Simulation summary

1. Rb3VO(CO3)(O2)2 (space group Cm, No. 8): r2SCAN meta-GGA energy offset between the first and second valence bands 0.25 eV
2. TlScP2S6 (space group Fdd2, No. 43): r2SCAN+rVV10 energy offset between the first and second valence bands 0.00 eV
3. Tl2Cu2ThSe4 (space group C2/m, No. 12): r2SCAN+rVV10 energy offset between the first and second valence bands 0.22 eV
4. Tl2PbBe2F8 (space group R-3m, No. 166): r2SCAN+rVV10 energy offset between the first and second valence bands 0.17 eV
5. CaY2ZrO6 (space group R3): r2SCAN meta-GGA energy offset between the first and second valence bands 0.00 eV
6. Fr3LaNb2O8 (space group P-3m1): r2SCAN meta-GGA energy offset between the first and second valence bands 0.00 eV
7. BaCu4S3 (space group Pnma, No. 62): r2SCAN meta-GGA energy offset between the first and second valence bands 0.00 eV
8. SrGeOS (space group Pbcm): r2SCAN meta-GGA energy offset between the first and second valence bands 0.00 eV
9. Ba3SnCl8 (space group I4/mmm): r2SCAN+rVV10 energy offset between the first and second valence bands 0.71 eV
10. monoclinic praseodymium scandium borate: r2SCAN meta-GGA energy offset between the first and second valence bands 0.00 eV
11. Na2LaPrS4 (space group P2/m): r2SCAN+rVV10 energy offset between the first and second valence bands 0.00 eV
12. AgHgInF6 (space group P4_2nm, No. 102): r2SCAN meta-GGA energy offset between the first and second valence bands 0.00 eV
13. Fr2AuAsCl6 (space group Fm-3m): r2SCAN+rVV10 energy offset between the first and second valence bands 0.78 eV
14. C2H8Cl5Hg2N (space group P2_1/c, No. 14): r2SCAN+rVV10 energy offset between the first and second valence bands 0.00 eV
15. GeO2 (germanium oxide) (space group C2/m, No. 12): r2SCAN meta-GGA energy offset between the first and second valence bands 0.10 eV
16. Ge2OF5 (space group C2/m): r2SCAN meta-GGA energy offset between the first and second valence bands 0.71 eV
17. InGaSe3 (space group Cc, No. 9): r2SCAN+rVV10 energy offset between the first and second valence bands 0.13 eV
18. langasite-type CTAS: r2SCAN meta-GGA energy offset between the first and second valence bands 0.00 eV
19. BiAuS2 (space group P1, No. 1): r2SCAN+rVV10 energy offset between the first and second valence bands 0.46 eV
20. C5H4O2N2 (space group P21/m): r2SCAN+rVV10 energy offset between the first and second valence bands 0.00 eV
21. Na3CuBr4 (space group I-42m, No. 121): r2SCAN+rVV10 energy offset between the first and second valence bands 0.00 eV
22. Pb2MoO5 (dilead molybdate) (space group C2/m, No. 12): r2SCAN meta-GGA energy offset between the first and second valence bands 0.21 eV
23. K2SrGeO4 (space group I-4, No. 82): r2SCAN meta-GGA energy offset between the first and second valence bands 0.00 eV
24. CsMg4AsP2 (space group P4/mmm): r2SCAN+rVV10 energy offset between the first and second valence bands 0.09 eV